Computed values

monoclinic ZrO₂, neutral O vacancy (3-fold site), 24-atom supercell, Zr-rich conditions; PET-OMat-S (machine-learned potential); defect formation energy: 0.92 eV
orthorhombic PdSe₂ [Pbca], neutral Se on the Pd site, 24-atom supercell, Se-rich conditions; rVV10; defect formation energy: 1.11 eV
Mg₃HgS₂Se₂ [Pmm2], neutral S on the Se site (next to 2 Hg and 2 Mg), pure-element reservoirs, 32-atom supercell; SevenNet-l3i5+D3(BJ) (machine-learned potential); defect formation energy: -0.36 eV
CsSi (cesium silicide) [Cmcm], neutral interstitial N, 36-atom supercell, Cs-rich conditions; PET-OMat-S (machine-learned potential); defect formation energy: -0.36 eV